Computed values

At the r2SCAN level, Fe3Sn (P63/mmc) (spins ferromagnetic) shows a N(E) within ~0.2 eV of E_F of 0.545 states/eV per atom, a spin polarization around the Fermi energy of -28.58 % and a largest on-site spin moment of 2.604 μB. Experiment gives Fe3Sn (D0_19, P63/mmc) an ordered moment of 2.27 μB (for Fe, 77 K).
At the r2SCAN level, Co2PI (P-6m2, No. 187) shows a N(E) within ~0.2 eV of E_F of 0.665 states/eV per atom and an average Fermi velocity of 3.165 10⁵ m/s.
According to PBE, Hf3CN2 (Immm, No. 71) (lattice fixed to that of Ti3CN2) has a N(E) within ~0.2 eV of E_F of 0.218 states/eV per atom.
According to TPSS, ScTaGeO (P-6m2, No. 187) has a N(E) within ~0.2 eV of E_F of 0.746 states/eV per atom.
According to PBEsol, IrAl2 (Fm-3m) has a N(E) within ~0.2 eV of E_F of 0.418 states/eV per atom and an average Fermi velocity of 8.465 10⁵ m/s.
According to TPSS, TiTaCN (P3m1, No. 156) has a N(E) within ~0.2 eV of E_F of 0.751 states/eV per atom and an average Fermi velocity of 2.600 10⁵ m/s.
According to r2SCAN, BeTiCTe (I2_12_12_1, No. 24) has a N(E) within ~0.2 eV of E_F of 0.527 states/eV per atom.
According to PBE, CdNiO2 (R-3m) (remark: doubtful) has a N(E) within ~0.2 eV of E_F of 0.039 states/eV per atom and a spin polarization around the Fermi energy of 70.78 %.
According to LDA, Zn2PbBi (Pm, No. 6) has a N(E) within ~0.2 eV of E_F of 0.416 states/eV per atom and an average Fermi velocity of 9.334 10⁵ m/s.
At the r2SCAN level, MoHfP2 (P-3m1) shows a N(E) within ~0.2 eV of E_F of 0.389 states/eV per atom and an average Fermi velocity of 3.944 10⁵ m/s.
According to LDA, SrRuO3 (SRO) (Cmcm, No. 63) (remark: doubtful) has a N(E) within ~0.2 eV of E_F of 0.538 states/eV per atom.
At the PBEsol level, CoNiCu (I4mm, No. 107) (+2% biaxial strain parallel to (100)) shows a N(E) within ~0.2 eV of E_F of 0.907 states/eV per atom, an average Fermi velocity of 3.132 10⁵ m/s, a spin polarization around the Fermi energy of -65.09 %, a largest on-site spin moment of 1.653 μB and a mean in-plane stress (negative in compression) of 7.398 GPa.
At the r2SCAN level, InPbTe (R-3m, No. 166) shows a N(E) within ~0.2 eV of E_F of 0.189 states/eV per atom.
According to r2SCAN, Nb3Sn (triniobium tin) (Pm-3m, No. 221) (under biaxial strain of -1.5% in the (111) plane, other dimensions fixed) has a N(E) within ~0.2 eV of E_F of 0.919 states/eV per atom, a strain energy per atom of 11.47 meV per atom and a mean in-plane stress (negative in compression) of -6.329 GPa.
At the PBEsol level, SnCuO2 (P4/nmm) shows a N(E) within ~0.2 eV of E_F of 0.392 states/eV per atom.
According to PBEsol, TaNb3V2C3 (Cm, No. 8) (under +2.25% shear between [001] and [010]) has a N(E) within ~0.2 eV of E_F of 0.406 states/eV per atom, a strain energy per atom of 1.924 meV per atom and a shearing stress (τ) of 2.135 GPa.